| crystal | space group | case | measured | theory | remark | result |
|---|---|---|---|---|---|---|
| ZrN | P63/mmc | - | ZrN (fcc metal lattice, Fm-3m): formation enthalpy -365.3 kJ/mol (298 K) | r²SCAN | - | formation energy from the elements -1.95 eV/atom |
| HfMn4Si3 | Cmcm | - | - | r²SCAN | - | magnetic moment per atom 0.00 μ_B/atom |
| Fe6Be27B4 | R-3m | - | - | r²SCAN | the magnetic order is undecided | maximum on-site magnetic moment 2.45 Bohr magnetons; saturation magnetization 0.29 T; magnitude of the spin polarization at the Fermi level 45 %; ferromagnetic stabilization energy relative to the lowest competing magnetic order 0.0 meV per magnetic atom |
| LuScVFe3 | P213 | (201) surface plane | - | r²SCAN | - | E_vac − EF 3.30 eV |
| Sr2TeO5 | P21/c | - | - | r²SCAN | - | formation energy from the elements -2.32 eV/atom |
| TiGe3 | Pmma | - | - | r²SCAN | - | volume per atom 17.6 Å³ per atom |
| klockmannite CuSe | P63/mmc | treated as non-magnetic | CuSe (P63/mmc): cohesive energy 603 kJ/mol (heats of formation); CuSe (klockmannite (α), P63/mmc): density 5.99 g/cm³ | r2SCAN+rVV10 | - | ρ_calc 6.04 g cm⁻³; atomization energy per atom 3.58 eV/atom; density of states at the Fermi level 0.283 per eV per atom |
| Sr2LaScO5 | Pm | - | - | r²SCAN | - | formation energy from the elements -3.39 eV/atom |
| Mo3Bi | P2/m | - | - | r2SCAN+rVV10 | - | magnetic moment per atom 0.00 μ_B/atom |
| V4MoS4 | I4/m | - | - | r²SCAN | - | ρ_calc 5.27 g cm⁻³; atomization energy per atom 4.96 eV/atom; density of states at the Fermi level 0.378 per eV per atom |
| SrMn3HfN5 | Cmcm | - | - | r²SCAN | - | ρ_calc 6.48 g cm⁻³; E_hull (compound itself excluded from the hull) 114 meV atom⁻¹; atomization energy per atom 5.07 eV/atom; density of states at the Fermi level 0.20 per eV per atom |
| K3BaY3Te7 | P3m1 | - | - | r²SCAN | - | B0 29 GPa |
| Co7Si | Fmm2 | - | - | r²SCAN | - | maximum on-site magnetic moment 1.81 Bohr magnetons; saturation magnetization 1.55 T; magnitude of the spin polarization at the Fermi level 66 %; ferromagnetic stabilization energy relative to the lowest competing magnetic order 91 meV per magnetic atom |
| SrMo8O12 | P4/mnc | (100) surface plane | - | r²SCAN | - | E_vac − EF 4.93 eV |
| Fe3Sc5O12 | P-6m2 | - | - | HSE06 | - | calculated energy gap 3.23 eV |
| CoGeNS2 | C2/m | - | - | r2SCAN+rVV10 | - | calculated minimum direct band gap 1.01 eV |